First-principles data

Ti$_3$Ta$_2$Ge (R-3m), on the lattice of Ta2V3Ge | PBEsol | D(E) averaged from about 0.2 eV below to about 0.2 eV above E$_F$ 1.059 states/eV per atom | ħω_p (directional average) 3.442 eV | intraband plasma energy for polarisation parallel to the basal plane 3.470 eV | c-axis unscreened plasma energy 3.387 eV | orientationally averaged ρλ figure of merit 11.40 10⁻¹⁶ Ω m² | ρ$_{0λ}$ within the basal plane 10.82 10⁻¹⁶ Ω m²
Sn$_2$ZnHgSb$_4$ (I-4), +4.5% shear strain between [110] and [001] | GAM | ΔE vs. the undeformed cell 5.428 meV atom⁻¹ | τ$_{shear}$ 1.050 GPa
SbAsN$_6$ (R3), +0.5% uniaxial strain along [11-20] | PET-OMAD-S (machine-learned potential) | mean atomic volume 11.7 A^3/atom
FeNaO$_3$ (R-3) | LDA | calculated bandgap 0.72 eV
tristrontium diphosphide (C2/m) | BLYP | reciprocal of the direction-averaged inverse hole effective mass 0.860 m0
InAgAuPd (I-4m2), -1.2% biaxial strain in the (100) plane | r²SCAN+SOC | D(E) averaged from about 0.2 eV below to about 0.2 eV above E$_F$ 0.352 states/eV per atom | avg. Fermi velocity v$_F$ 10.18 10⁵ m/s | ΔE vs. the undeformed cell 1.556 meV atom⁻¹ | average in-plane normal stress (+ tensile, − compressive) -1.347 GPa
Ag$_3$Ti$_2$ (C2/m) | HSE06 (remark: without LO-TO splitting) | highest Γ-point phonon frequency 223 1/cm
VTiSi (P4/nmm), on the lattice of ZrTiSi | r2SCAN | ρ$_{0λ}$ along c 22.76 10⁻¹⁶ Ω m²
CaSr$_2$ (R-3m) | PBEsol | mean atomic volume 48.0 A^3/atom
CsInS2 (R-3m) | PET-OMAD-S (machine-learned potential) | frequency of the lowest Γ-point optical mode (negative values denote imaginary frequencies) 55.03 1/cm | average lattice thermal conductivity at 300 K 1.783 W/(m·K) | lattice contribution to the thermal conductivity normal to the c axis at 300 K 1.821 W/(m·K) | c-axis κ$_{lat}$ at 300 K 1.707 W/(m·K) | average lattice thermal conductivity of the isotopically pure crystal at 300 K 1.784 W/(m·K)
Na3PSe4 (Pmn21), on the lattice of Ag3PSe4 | HSE06 | frequency of the lowest Γ-point optical mode (negative values denote imaginary frequencies) 30.50 1/cm
Mg$_2$BaSe$_3$ (Immm) | PBEsol | calculated bandgap 1.48 eV